Computed values

When CsH4Na2O4Rb in Cm, monoclinic is calculated with PBE+D4 (remark: doubtful: the cell and its end members may not have kept one structure), the mixing enthalpy with respect to Pm RbNaH2O2 and Pm CsNaH2O2 is 1.041 meV atom⁻¹.